{"compound": "Co", "space_group": "Fm-3m", "system": "sulfur interstitial, FM, p_H2S = p_H2 = 1 bar, compound phases excluded", "method": "PBEsol on rescaled RPBE geometries", "remark": "not checked against measurements", "log10 of the solubility in S atoms per host atom (100 °C)": -24.9, "log10 of the solubility in S atoms per host atom (400 °C)": -15.1, "log10 of the solubility in S atoms per host atom (800 °C)": -10.5}
{"compound": "WSi2", "space_group": "I4/mmm", "system": "interstitial S, under 1 bar each of H2S and H2, if no compound forms", "method": "RPBE on rescaled r2SCAN geometries", "remark": "not checked against measurements", "log10 of the solubility in S atoms per host atom (100 °C)": -96.6, "log10 of the solubility in S atoms per host atom (400 °C)": -54.8, "log10 of the solubility in S atoms per host atom (800 °C)": -35.4}